Calculated properties

Q: What does r2SCAN give for Cs2ZnSnTe4(1 0 0) (space group I-42m) (4.5 Å slab)?
A: The electron affinity is 3.49 eV.

Q: What does HSE06 give for LaY2ScO6(0 1 0) (space group Cm) (7.4 Å slab)?
A: The electron affinity is 1.16 eV.